{"formula": "Sn3N4 (tin nitride)", "sg": "P31c", "case": "C replacing N (CN) (site 2 of 4), 1 in 16", "measured": "undoped Sn3N4 (γ, spinel, Fd-3m): band gap 1.6 eV (direct, approximate)", "xc": "PBE", "computed widest gap near the Fermi level [eV]": 0.207}
{"formula": "YLuSe2F2", "sg": "R-3m", "xc": "PBEsol0", "computed widest gap near the Fermi level [eV]": 3.323, "computed gap between filled and empty levels [eV]": 3.323}
{"formula": "Zn3SSeTe", "sg": "P3m1", "xc": "HSE06@PBE", "computed widest gap near the Fermi level [eV]": 1.093, "computed gap between filled and empty levels [eV]": 1.093}
{"formula": "Al4ScInN6", "sg": "P3m1", "xc": "PBEsol", "computed widest gap near the Fermi level [eV]": 1.612, "computed gap between filled and empty levels [eV]": 1.612}
{"formula": "ZnAgCeAs2", "sg": "P3m1", "case": "neutral Ag-on-As antisite (AgAs) (4-fold site), 30-atom cell", "xc": "PBE0", "computed widest gap near the Fermi level [eV]": 0.806, "computed gap between filled and empty levels [eV]": 0.806, "net spin moment of the cell [μB]": 6, "largest spin moment on one atom [μB]": 0.987}
{"formula": "Zn6S5Se", "sg": "P3m1", "xc": "HSE06@PBE", "computed widest gap near the Fermi level [eV]": 2.779, "computed gap between filled and empty levels [eV]": 2.779}
{"formula": "ordered Si0.5Ge2.5N4", "sg": "Pm", "case": "neutral Si-on-Ge antisite (SiGe) (site 4 of 5), 28-atom cell", "xc": "HSE06@PBE", "computed widest gap near the Fermi level [eV]": 4.098, "computed gap between filled and empty levels [eV]": 4.098}
{"formula": "ordered Mg0.5Zn0.5O", "sg": "R3m", "measured": "Mg0.5Zn0.5O (alloy): band gap 4.5 eV (film, metastable solid solution)", "xc": "HSE06@PBE", "computed widest gap near the Fermi level [eV]": 3.479, "computed gap between filled and empty levels [eV]": 3.479}